Q: What does r2SCAN+rVV10 give for atomic N adsorbed on Si(100)-(2×1), with one H on each dimer atom (coverage 0.85 per nm²) (remark: not checked against measurements; the gap nearly closes, so it's sensitive to the cell and method; a bond of the surface opens)?
A: The electronic adsorption energy ΔE<sub>ads</sub>, exothermic negative is -4.56 eV and the adsorption energy with respect to 1/2 N<sub>2</sub>(g) is 0.23 eV.

Task: estimate the r2SCAN+rVV10 result for hexafluorobutadiene adsorbed on α-cristobalite SiO2(101) with 4.9 single silanols per nm² (adsorbed as the whole molecule, 0.61 per square nanometre) (remark: this method missed its lab check).
Answer: electronic adsorption energy ΔE<sub>ads</sub>, exothermic negative -0.57 eV